Computed values

When Hf₃Mn₂Pd(110) in No. 123 (9.0 Å film) is calculated with DFT (r2SCAN) (remark: doubtful: the cells may differ in a second way, such as a distortion that only some of them made, so their differences needn't come from the stated change), the work function is 4.06 eV.
When FeCo₃(112̄0) in No. 166 (4.9 Å film) is calculated with hybrid DFT (HSE06) (remark: doubtful), the work function is 4.19 eV.